DFT results

| Crystal | Symmetry | Theory | Remark | Volume [A^3/atom] |
|---|---|---|---|---|
| V₂RhC | R3m | DFT (r2SCAN) | - | 11.4 |
| NbRhCoNi₃ | R3m | PET-OMat-S (machine-learned potential) | not the ground state | 12.3 |
| RbLiZnF₆ | P312 | DFT (PBEsol) | - | 15.5 |
| LaRuSi₃ | I4mm | DFT (PBEsol) | - | 17.7 |